First-principles data

* CeO2(111) [Fm-3m] grown on Bi2Te2Se(0001) [R-3m]: r²SCAN+rVV10 work of separation 0.294 J/m², shortest distance across 3.08 Å, interface dipole 0.0505 eV
* Im-3m Nb(110) on R-3m CaCN2(01-12): r²SCAN+rVV10 shortest distance across 2.23 Å, interface dipole 2.77 eV
* In4Se3(010) [Pnnm] grown on ZnAl2Te4(100) [I-4], coincidence cell 2: r²SCAN+rVV10 work of separation 0.569 J/m², shortest distance across 2.45 Å, interface dipole -0.339 eV
* K2PtCl6(111) [Fm-3m] contacted by Ti5Si4(100) [P4_12_12]: r²SCAN+rVV10 with HSE06 band edges (remark: this method failed a lab check: a barrier's change between two metals on one substrate) electron barrier 0.162 eV, hole barrier 2.76 eV
* BaSnO3(110) [Pm-3m] covered by La2O2Te(103) [I4/mmm]: r²SCAN+rVV10 with HSE06 band edges valence offset (film less substrate) 2.69 eV, conduction offset (film less substrate) 2.72 eV
* Fm-3m LaMg3(110) on Pnma YAlO3(001): r²SCAN+rVV10 shortest distance across 2.10 Å, interface dipole 0.540 eV
* Na(110) [Im-3m] grown on Ba3GeO(010) [Pnma]: r²SCAN+rVV10 (remark: this method failed a lab check: work of separation) work of separation 0.567 J/m²
* Rb2TeCl6(111) [Fm-3m] contacted by Pd(111) [Fm-3m]: r²SCAN+rVV10 with HSE06 band edges (remark: this method failed a lab check: a barrier's change between two metals on one substrate) electron barrier 0.910 eV, hole barrier 2.16 eV
* Lu3Si5 on InAlAs2(001): r²SCAN with HSE06 band edges (remark: this method failed a lab check: a barrier's change between two contacts on one III–V crystal; this method failed a lab check: a barrier's change between two nitrides or other such compounds on Si or Ge) electron barrier 0.871 eV, hole barrier 0.489 eV
* MgCl2/HfNCl vdW heterojunction: r²SCAN+rVV10 with HSE06 band edges electron barrier from the lower sheet into the upper 2.34 eV
* InZr2Sc [P4/mmm]: r2SCAN meta-GGA bulk modulus 85 GPa
* CsPbF3(100) [Pm-3m] covered by CaO(100) [Fm-3m]: r²SCAN+rVV10 with HSE06 band edges valence offset (film less substrate) -1.05 eV, conduction offset (film less substrate) 1.50 eV
* Cmce Ga(001) on Fm-3m HfC(100): r²SCAN+rVV10 work of separation 1.79 J/m², shortest distance across 2.01 Å, contact potential 0.0745 eV
* K2Pt(110) [Fm-3m] grown on CuInS2(110) [I-42d]: r²SCAN+rVV10 work of separation 1.04 J/m², shortest distance across 2.56 Å, interface dipole -2.19 eV
* Mo3Te4(01-12) [R-3] grown on BN(110) [F-43m]: r²SCAN+rVV10 shortest distance across 2.69 Å, interface dipole -0.269 eV
* Fm-3m BaSe(100) on I-4 Cu2ZnSnS4(001), fit 2: r²SCAN+rVV10 shortest distance across 2.36 Å
* Ti5Si2Sb2 [Cmce]: r²SCAN+rVV10 shear modulus 53 GPa, Young's modulus 139 GPa
* ZrGeSb [P4/nmm]: r²SCAN+rVV10 bulk modulus 109 GPa
* Ga2PbO4 [Ama2]: HSE06 with spin-orbit coupling where it matters, at 300 K density-of-states mass of the electrons in HSE06 1.13 mₑ
* ZrSi2(010) [Cmcm] grown on RbGeI3(100) [Pm-3m]: r²SCAN+rVV10 shortest distance across 2.38 Å, interface dipole -2.16 eV
* ScSi on GaAs(110): r²SCAN with HSE06 band edges (remark: this method failed a lab check: a barrier's change between two contacts on one III–V crystal; this method failed a lab check: a barrier's change between two nitrides or other such compounds on Si or Ge) electron barrier 0.483 eV, hole barrier 0.743 eV
* Ga2MgSc2 [P4/mbm], (001) surface: r2SCAN meta-GGA surface energy 1.51 J/m²
* P4/nmm PrOI(001) on Fm-3m MgO(100): r²SCAN+rVV10 work of separation 0.275 J/m², shortest distance across 3.33 Å, interface dipole -0.0650 eV
* Si3N4(10-10) [P6_3/m] covered by K2SO4(001) [Pnma]: r²SCAN+rVV10 with HSE06 band edges valence offset (film less substrate) -2.77 eV, conduction offset (film less substrate) -0.979 eV
* Cu2GaBSe4 [I-4]: DD-r²SCANH with spin-orbit coupling excess of the least direct gap over the band gap by DD-r2SCANH 0.00 eV
* Na(100) [Im-3m] grown on Zr5Ge3(10-10) [P6_3/mcm]: r²SCAN+rVV10 work of separation 1.16 J/m², shortest distance across 2.91 Å, contact potential -0.964 eV
* amorphous Al0.5Er0.5O1.09N0.27 on GaN: dielectric-dependent PBE0 (remark: a learned potential made the glass; 4f levels left out) calculated insulator gap 4.95 eV
* Pnma YF3(010) on Cmce Ba5Sb4(201): r²SCAN+rVV10 with HSE06 band edges valence offset (film less substrate) -6.94 eV, conduction offset (film less substrate) 2.66 eV
* PbF2(111) [Fm-3m] contacted by RuB2(100) [Pmmn]: r²SCAN+rVV10 with HSE06 band edges (remark: this method failed a lab check: a barrier's change between two metals on one substrate) electron barrier 1.83 eV, hole barrier 3.59 eV
* GaSb/In0.8125Ga0.1875As0.375Sb0.625 heterojunction grown on In0.3125Ga0.6875Sb(001): HSE06 + spin-orbit coupling (remark: a layer has next to no gap) electron barrier from the first layer into the second -0.458 eV, hole barrier from the first layer into the second 0.182 eV, calculated first layer's gap 0.296 eV, calculated second layer's gap 0.0198 eV
* Pm-3n Nb3Pt(110) on F-43m InSb(110): r²SCAN+rVV10 with HSE06 band edges (remark: this method failed a lab check: a barrier's change between two metals on one substrate) electron barrier -0.174 eV, hole barrier 0.263 eV
* Fm-3m Au(111) on F-43m InAs(111)A: r²SCAN+rVV10 (remark: this method failed a lab check: work of separation) work of separation 1.37 J/m²